Computed values

1. Si: the Si(001) surface with 1 B, 2 Cl and 1 H added, structure 203e79: r²SCAN ΔE vs. initial structure -1.36 eV